At the HSE06 level, Pb2InNbO6 (R3) shows a theoretical energy band gap of 4.0 eV. According to DD-r2SCANH with spin-orbit coupling, Li2TaVO6 (R3) has a theoretical energy band gap of 4.3 eV. According to r²SCAN, MgNiB (Pnma) has a theoretical energy band gap of 0.0 eV. At the HSE06 level, BaTiO3 (C2221) shows a theoretical energy band gap of 3.6 eV. When BaTiO3 (P4mm) is measured, the band gap is 3.1 eV (undoped, approximate). According to HSE06, K2LiP (Cmcm) has a theoretical energy band gap of 1.6 eV. At the HSE06 level, L-SbOF (Pnma) shows a theoretical energy band gap of 4.1 eV. According to DD-r2SCANH with spin-orbit coupling, LiLa2SbO6 (C2/m) has a theoretical energy band gap of 6.7 eV. According to G0W0 with spin-orbit coupling, Rb3Ta2NCl10 (I4/mmm) has a theoretical energy band gap of 5.0 eV. According to r²SCAN, Na3TbCd2Pb2 (Fmm2) (remark: 4f levels left out) has a theoretical energy band gap of 0.0 eV. At the LDA level, Li3BN2 (C2/m) shows a theoretical energy band gap of 3.0 eV. At the DD-r2SCANH with spin-orbit coupling level, BaCa7Br8F8 (P4mm) shows a theoretical energy band gap of 7.7 eV. According to r²SCAN, SrAuN (F-43m) has a theoretical energy band gap of 0.0 eV.